We ran TM on rhombohedral HgSiO3 (R-3c) and found that its E_f is -1.6 eV/atom.
We ran r2SCAN+SOC on monoclinic Zr4ZnIn (C2/m) (remark: doubtful: it includes the strain energy of another functional's geometry) and found that its E_f is -0.2 eV/atom.
When tetragonal Rb2TeBr4I2 (I4/m) is calculated with LAK (remark: doubtful: it includes the strain energy of another functional's geometry), the E_f is -1.2 eV/atom.
We ran PET-OMat-S (machine-learned potential) on hexagonal SrMgGa4 (P-6m2) and found that its E_f is -0.3 eV/atom.
We ran HSE06 on Cs2CeCl6 (P-3m1) and found that its E_f is -2.2 eV/atom. Experiment gives Cs2CeCl6 (phase not stated) a formation enthalpy of -1974.1 kJ/mol (298 K).
We ran HSE06 on Li6TaNb4VCo6Al6 (P1) and found that its E_f is -0.1 eV/atom.
We ran PBEsol on cubic Mn2Rh6B (Fm-3m) and found that its E_f is -0.2 eV/atom.
We ran PBEsol on monoclinic Ca2Mg2Ag3Au5In4 (Cm) and found that its E_f is -0.4 eV/atom.
When rhombohedral NiAu4Sn10 (R-3m) is calculated with PBEsol, the E_f is -0.2 eV/atom.
When HgIn4As4Se (R3m) is calculated with r²SCAN, the E_f is -0.4 eV/atom.
When hexagonal SrCaPt8B2 (P6/mmm) is calculated with PET-OMat-S (machine-learned potential), the E_f is -0.7 eV/atom.
When orthorhombic strontium pyroantimonate (Cmcm) is calculated with rMS-RPBEl (remark: doubtful: it includes the strain energy of another functional's geometry), the E_f is -1.9 eV/atom.
We ran PBEsol on La6In2GaGe (F222) and found that its E_f is -0.5 eV/atom.
When Ti4SnC2P (P-6m2) is calculated with PET-OMat-S (machine-learned potential), the E_f is -0.9 eV/atom.
We ran HSE06 on hexagonal Zr6CuTe2 (P-62m) (remark: doubtful: it includes the strain energy of another functional's geometry) and found that its E_f is -0.6 eV/atom.
We ran r2SCAN+D3(BJ) on a 2D slab of trigonal zirconium tungstate (P-3m1) (number of layers: 1) and found that its E_f is -2.6 eV/atom.